Computed values

Within CCSD(T)//ωB97X-D3(BJ), the gas-phase dissociative ionization e⁻ + AsPhCl2 → AsPhCl + Cl⁺ + 2 e⁻ (remark: not checked against measurements) is found to have a thermodynamic threshold (T = 0 K) of 16.06 eV.
Within LAK with a full core hole on r2SCAN geometries, the mean spectrum of 8 random O atoms in a-In–Ga–Zn–O with cation ratio In:Ga:Zn = 3:1:2 (non-defective cell, melt-quench realization 6, spectrum broadened by 1 eV, photon energies calibrated using the experimental ZnO peak) (remark: not checked against measurements; a learned potential made the glass) is found to have an absorption cross-section at the only O K-edge peak of 0.96 Mb.
Within r2SCAN+rVV10, the reaction La(acnac)3* + 3 H* (on O) → La vacancy holding 3 H + La(acnac)3(g) (acnac = 4-iminopent-2-en-2-olate) at a top La atom (originally bonded to 6 O) on pristine hexagonal La2O3(0001) (surface area of 1.20 nm² per cell) (remark: not checked against measurements; a state may be metastable; crowded by its periodic images) is found to have a ΔE_des of the etch product of 4.06 eV.
Me-amd adsorbed on Ru(10-15) precovered with 3.0 O per nm² (1.35 nm² cell, Me-amd: N,N'-dimethylacetamidinate) was studied in optB88-vdW//rev-vdW-DF2 (remark: the same calculation in rev-vdW-DF2 missed its lab check on clean surfaces), where its formation energy (gas-phase references: CH4, NH3, H2) equals 2.16 eV and its adsorption energy penalty vs. the clean surface (positive = weaker binding) equals 0.34 eV.
gaseous CoHF2 (name: difluorohydridocobalt) was studied in G0W0@ωB97X-D3(BJ)//ωB97X-D3(BJ) (remark: not checked against measurements), where its binding energy of occupied level 13 counted down from the HOMO, degenerate levels counted once equals 15.1 eV, its binding energy of occupied level 14 counted down from the HOMO, degenerate levels counted once equals 16.5 eV, its binding energy of occupied level 15 counted down from the HOMO, degenerate levels counted once equals 16.7 eV, its binding energy of occupied level 16 counted down from the HOMO, degenerate levels counted once equals 17.2 eV and its binding energy of occupied level 17 counted down from the HOMO, degenerate levels counted once equals 35.8 eV.
Within PBEsol on r2SCAN geometries, Si-for-Ni substitution in amorphous Ni60Nb40 (averaged over sites) (remark: the same calculation in r2SCAN missed its lab check; a learned potential made the glass; only 2 sites gave a value; sites were chosen for an easy hop of the host's atom) is found to have a difference in vacancy-mediated diffusion activation energy from Ni self-diffusion, taken as barrier difference less vacancy binding energy of -0.14 eV.
W on C's site in C in Fd-3m (net spin 1 μB at charge +1 and 2 μB at charge 0) was studied in DD-r2SCAN, where its total mass-weighted distortion ΔQ (+1/0) equals 0.33 amu^½ Å and its largest shift in atomic position between the relaxed +1 and 0 charge states equals 0.02 Å.
The reaction Zn(C2H5)2(g) → ZnC2H5* + C2H5* (dissociative adsorption; ZnC2H5 goes to the Ga rest atom and C2H5 to the Ga adatom) at an adatom and the nearest rest atom (bare Ga and bare Ga) on clean GaN(0001)-2×2 with Ga adatoms (1.05 nm² cell) was studied in r2SCAN+rVV10 (remark: not checked against measurements; one fragment hasn't reached its own site; other bonds change too), where its reaction energy from separated reactants to product equals -2.15 eV.